Simulation summary

tetragonal GeO<sub>2</sub>, Ba atom occupying a Ge lattice site; DD-RSH-CAM; nearest-neighbor Ba-O distance (charge state +1): 2.19 Å; Ba displacement from the ideal lattice site, charge state +1: 0.41 Å; nearest-neighbor Ba-O distance (charge state 0): 2.17 Å; Ba displacement from the ideal lattice site, charge state 0: 0.50 Å; nearest-neighbor Ba-O distance (charge state -1): 2.16 Å; Ba displacement from the ideal lattice site, charge state -1: 0.49 Å